DFT results

We ran r2SCAN+rVV10 on the band of the O-H stretch of weakly hydrogen-bonded OH bonded to two Al (2 modes per cell) at the reacting site before the step O-H* + O-HfCl3* → (O)2HfCl2* + HCl (earlier: HfCl4 binds at O-H and loses Cl as HCl) on hydroxylated (0001) surface of α-Al₂O₃ at a bridging OH coverage of 15.3 nm⁻² (1.4 nm² surface cell) (remark: such values missed their lab check in r2SCAN+rVV10) and found that its lowest harmonic normal-mode frequency within the band is 3728 cm-1 and its harmonic wavenumber of the highest mode in the band is 3738 cm-1. When the band of the O-H stretch of weakly hydrogen-bonded OH bonded to Si (the higher in wavenumber of 2 such; 2 modes per cell) at the reacting site before the step O-HfCl3* + glycol → O-HfCl2(OCH2CH2OH)* + HCl (earlier: HfCl4 binds at O-H and loses Cl as HCl) on α-cristobalite SiO2(101) with 4.9 single silanols per nm² (1.6 nm² cell) is calculated with r2SCAN+rVV10 (remark: such values missed their lab check in r2SCAN+rVV10), the lowest harmonic normal-mode frequency within the band is 3776 cm-1 and the harmonic wavenumber of the highest mode in the band is 3783 cm-1.